Computed values

| Crystal | Space group | Functional | Calculated band gap Eg [eV] |
|---|---|---|---|
| In6Ba4O13 | #45 | r2SCANh | 1.6 |
| aeschynite-type Nb2CaO6 | - | DFT-HSE06 | 4.7 |
| orthorhombic ZrSrO3 | #62 | DD-r2SCANH with spin-orbit coupling | 6.3 |
| Zn2HgSe3 | #9 | G0W0 with spin-orbit coupling | 1.4 |